DFT results

DFT (PBEsol) run on RuCo (space group Pm-3m) (remark: doubtful) finished: magnetic moment = 0.84 Bohr magnetons per atom
DFT (r2SCAN) run on orthorhombic Al4HfTiO10 (space group Amm2) finished: d_max from O to its first coordination shell = 2.229 angstrom
DFT (r2SCAN) run on trigonal Sc3C2Cl (space group P-3m1) finished: ΔEf = -1.24 eV atom⁻¹
DFT (PBE) run on C15 NbCo2 (space group Fd-3m), -0.75% biaxial strain in the (110) plane finished: density ρ = 9.320 g/cm3, mean NN distance = 2.494 angstrom, shortest Nb nearest-neighbour distance = 2.760 angstrom, d_max from Nb to its first coordination shell = 2.907 angstrom, relative change in the (110) interplanar spacing = 0.583 %
DFT (PBE) run on orthorhombic Ti2TaNi2PdGe3 (space group Amm2), +0.75% biaxial strain parallel to (001) finished: computed band-gap energy = 0.00 eV
DFT (PBE) run on MoZrTiS6, sheet finished: ΔEf = -1.10 eV atom⁻¹
DFT (PBE) run on monoclinic Nb2Ti2CN (space group Pm) finished: average nearest-neighbor distance at the 3-coordinate Nb site = 2.179 angstrom
DFT (PBEsol) run on tetragonal LiTl3Ga3Bi (space group P4mm) finished: cell parameter a = 4.874 angstrom, c lattice constant = 7.910 angstrom, density ρ = 9.175 g/cm3, mean NN distance = 2.941 angstrom